First-principles data

Ga4 S1 Se1 Te2 (space group R3m, no. 160) by r2SCAN+D3(BJ) -> elastic stiffness coefficient c$_{13}$ 10.40 GPa, elastic stiffness coefficient c$_{33}$ 30.18 GPa, elastic stiffness coefficient c$_{44}$ 9.73 GPa, ν$_H$ 0.235